Simulation summary

Q: What does r2SCAN meta-GGA give for SrBi2S6 [P-31m] (+2% uniaxial strain along [1-100])?
A: The average transverse strain is -0.833 %.

Q: What does r2SCAN meta-GGA give for K₂BaMo₂O₈ [R-3m] (under uniaxial strain of -2% in the [1-100] direction)?
A: The average transverse strain is 0.621 %.